First-principles data

According to LDA, In2PI (No. 156) has a density of states within about 0.4 eV of the Fermi level of 0.211 states/eV per atom.